a shorted capacitor of polar (Pca21) Hf0.5Zr0.5O2 (111) between Ir(111) electrodes (6 cation planes thick, ordered alloy, fcc Ir strained to fit the film, abrupt single-domain model, polarization counted from cubic fluorite, with 1/2 O removed and 1/2 F added for each outermost cation at its top interface, polarized toward the top interface, planes counted from the interface that the polarization points away from) was studied in r²SCAN+rVV10 (remark: not checked against measurements), where its density of states at the Fermi level in cation plane 1 equals 0.054 per eV per cation, its density of states at the Fermi level in cation plane 2 equals 0.0034 per eV per cation, its density of states at the Fermi level in cation plane 3 equals 0.00019 per eV per cation, its density of states at the Fermi level in cation plane 4 equals 0.00019 per eV per cation, its density of states at the Fermi level in cation plane 5 equals 0.0039 per eV per cation and its density of states at the Fermi level in cation plane 6 equals 0.095 per eV per cation.

Within r²SCAN+rVV10, a short-circuited W(110)/Hf0.5Zr0.5O2(001)/W(110) capacitor with a polar Pca2_1 film (8 cation planes thick, ordered alloy, bcc W strained to fit the film, single domain, polarization counted from cubic fluorite, with Sn in place of all the outermost cations at its top interface, polarized away from the top interface, planes counted from the interface that the polarization points away from) (remark: not checked against measurements; an interface reacted) is found to have a density of states at the Fermi level in cation plane 1 of 0.081 per eV per cation, a density of states at the Fermi level in cation plane 2 of 0.0067 per eV per cation, a density of states at the Fermi level in cation plane 3 of 0.00063 per eV per cation, a density of states at the Fermi level in cation plane 4 of 5.9e-05 per eV per cation, a density of states at the Fermi level in cation plane 5 of 5.2e-05 per eV per cation and a density of states at the Fermi level in cation plane 6 of 0.00057 per eV per cation.

a shorted capacitor of polar (Pca21) Hf0.5Zr0.5O2 (001) on Ti-ended TiN(111) and under Ta-ended TaN(111) (8 cation planes thick, ordered alloy, rock-salt TiN and rock-salt TaN strained to fit the film, abrupt single-domain model, polarization counted from cubic fluorite, polarized toward the top interface, planes counted from the interface that the polarization points away from) was studied in r²SCAN+rVV10 (remark: not checked against measurements), where its density of states at the Fermi level in cation plane 1 equals 0.19 per eV per cation, its density of states at the Fermi level in cation plane 2 equals 0.0083 per eV per cation, its density of states at the Fermi level in cation plane 3 equals 0.00088 per eV per cation, its density of states at the Fermi level in cation plane 4 equals 7.2e-05 per eV per cation, its density of states at the Fermi level in cation plane 5 equals 5.5e-05 per eV per cation and its density of states at the Fermi level in cation plane 6 equals 0.00072 per eV per cation.